r²SCAN+D3(BJ) run on C2H6O6 (P2_1/c), under 6 GPa finished: lowest optical phonon frequency at Γ (imaginary shown as negative) = 58.47 1/cm
PET-OMat-S (machine-learned potential) run on C4CoO4Rb (I-4) finished: lowest optical phonon frequency at Γ (imaginary shown as negative) = 56.81 1/cm
SevenNet-l3i5 (machine-learned potential) run on Ag2CoNi (P-6m2) finished: lowest optical phonon frequency at Γ (imaginary shown as negative) = 32.71 1/cm
PET-OMat-S (machine-learned potential) run on FNiO3Sr2 (P4/nmm) finished: lowest optical phonon frequency at Γ (imaginary shown as negative) = 55.48 1/cm
PET-OMat-S (machine-learned potential) run on Mn2NiPdPt2 (P4mm) finished: lowest optical phonon frequency at Γ (imaginary shown as negative) = 63.26 1/cm
SevenNet-0 (machine-learned potential) run on Sr2Nb2O7 (strontium pyroniobate) (C2/m) finished: lowest optical phonon frequency at Γ (imaginary shown as negative) = 85.00 1/cm
AM05 run on InBr (indium monobromide) (Cmcm) finished: lowest optical phonon frequency at Γ (imaginary shown as negative) = 18.38 1/cm
PET-OMat-S (machine-learned potential) run on C2Ga2MnMo3 (P3m1) finished: lowest optical phonon frequency at Γ (imaginary shown as negative) = 77.26 1/cm